First-principles data

Within GGA-PBEsol, the Sr₄IrAu (101) surface (P4/mmm) (thickness t = 12.7 Å) is found to have a surface energy of 0.5 J/m².
Within rev-vdW-DF2, the As_Te defect (3-fold site) in rhombohedral Bi₂Te₃ (1/21 substitution) (remark: doubtful: it includes the strain energy of another functional's geometry) is found to have a substitution energy of 1.0 eV.
Within LDA, ordered Al₀.₂₅In₀.₂₅Ga₀.₅P₀.₂₅Sb₀.₇₅ (Pm) is found to have a calculated gap between filled and empty levels of 0.000 eV.
Within HSE, Co substituting for Zn in Ca3ZnMnO6 (R-3c) (1 in 4) (remark: not the ground state) is found to have a calculated gap between filled and empty levels of 3.430 eV, a net spin moment of the cell of 15 μB and a largest spin moment on one atom of 2.920 μB.
Within r²SCAN, the La₂CrGa₆ (110) surface (Fm3̄m) (thickness t = 9.4 Å) (remark: not the ground state) is found to have a surface energy of 1.1 J/m².
the Ti₃Ru (010) surface (Cmcm) (thickness t = 4.4 Å) was studied in r²SCAN+rVV10+SOC, where its work function equals 4.3 eV.
Within GGA-PBEsol, the Be_Al defect (site 2 of 2) in D022 NbAl₃ (1/27 substitution) is found to have a density of states within about 0.4 eV of the Fermi level of 0.217 states/eV per atom.
Ta₂Si (I4/mcm) was studied in LAK, where its density of states within about 0.4 eV of the Fermi level equals 0.508 states/eV per atom.